Calculated properties

In the lab, SnS (Pnma) shows an ionisation energy of 4.71 eV (single crystal, 300 K, XPS). the alpha-tin(II) sulfide (110) surface (space group Pnma, No. 62) (7.6 Å thick film) was studied in PBE0@PBE, where its IP equals 5.91 eV.

The (100) surface of LiAgF2 (space group Pmn21) (4.7 Å film) was studied in PBEsol, where its IP equals 5.81 eV.

A freestanding sheet of boron nitride (space group P6̄m2, No. 187) (2-layer-thick film) was studied in rVV10 (remark: doubtful), where its IP equals 5.89 eV.

Within PBE, a film, in (112̄0) orientation, of cadmium silicon arsenide (thickness ≈ 8 Å, indices referred to the ordered cell, Sb substituted for the outermost As) is found to have an IP of 4.67 eV.

The (001) surface of Na3PS4 (space group I-43m) (10.4 Å film) was studied in PBEsol, where its IP equals 5.75 eV.

the alpha-quartz germanium oxide (0001) surface (7.6 Å thick film) was studied in AM05, where its IP equals 8.10 eV.

Within revPBE, a sheet of Sn3Te4Se2 is found to have an IP of 5.31 eV.

the strontium hafnate (100) surface (space group Pnma, No. 62) (8.7 Å thick film) was studied in vdW-DF-C09, where its IP equals 5.60 eV.

Within r2SCAN0, the wurtzite indium(III) nitride (112̄0) surface (space group P6₃mc, No. 186) (7.2 Å thick film) is found to have an IP of 6.36 eV.

Within LDA, the calcium zirconium oxide (112̄0) surface (space group P3m1, No. 156) (5.3 Å thick film) is found to have an IP of 5.41 eV.

The (100) surface of MgZnO2 (space group Pmn21) (8.2 Å film) was studied in PBEsol, where its IP equals 5.75 eV.

the ordered Hf₀.₅Ti₀.₅O₂ (100) surface (space group C2/m, No. 12) (10.1 Å thick film) was studied in PBEsol, where its IP equals 6.01 eV.

the GaAl₂P₂N (100) surface (space group Imm2, No. 44) (3.6 Å thick film) was studied in PBE0@PBE, where its IP equals 6.31 eV.

A freestanding sheet of tungsten sulfoselenide (space group C2/m, No. 12) (3-layer-thick film) was studied in optB86b-vdW, where its IP equals 5.12 eV.

A freestanding sheet of platinum(IV) sulfide (space group P3̄m1, No. 164) (3-layer-thick film) was studied in LDA, where its IP equals 5.33 eV.

Within PBE+D3(BJ), a freestanding sheet of ordered WSe₁.₅Te₀.₅ (space group P2₁/m, No. 11) (thickness 1 layer) (remark: doubtful) is found to have an IP of 5.14 eV.

A sheet of PbF4 (space group I4/mmm) (1 layer) was studied in HSE06@PBE, where its IP equals 11.97 eV.

Within LDA, a sheet of HfZrSe4 (space group C2/m) (2 layers) is found to have an IP of 5.66 eV.

A freestanding sheet of tungsten disulphide (biaxially strained in-plane by -2%) was studied in RPBE, where its IP equals 5.49 eV.

A freestanding sheet of ZrTiN₂Cl₂ (space group Pmm2, No. 25) (3-layer-thick film) was studied in PBE+D3(BJ) (remark: doubtful), where its IP equals 5.27 eV.

Within HSE06, the zinc-blende aluminium phosphide (110) surface (7.8 Å thick film) is found to have an IP of 6.28 eV.

Within HSE03, the ordered AlP₀.₅As₀.₅ (112̄0) surface (space group R3m, No. 160) (3.9 Å thick film) is found to have an IP of 6.20 eV.

the OsSnS (100) surface (space group Pmn2₁, No. 31) (6.1 Å thick film) was studied in PBEsol, where its IP equals 4.44 eV.

Within PBE, a freestanding sheet of Sb₂Se₂Te (biaxially strained in-plane by -1.5%) (remark: doubtful) is found to have an IP of 5.40 eV.